r²SCAN predicts that an O atom (bonded to 2 In and 1 Zn; 3.86 Å from the defect) at interstitial H (charge -1; as H on metal; nearest metals In at 1.8 Å, In at 1.9 Å, Zn at 2.8 Å, Zn at 3.0 Å and Zn at 3.3 Å) in low-density amorphous InGaZnO4 (5.24 g/cm³) (remark: such values missed their lab check; a learned potential made the glass; usually not the lowest form at this charge; includes a lasting rearrangement of the glass) has a quadrupole coupling C_Q of ¹⁷O of 4.95 MHz and a field-gradient asymmetry η of 0.54.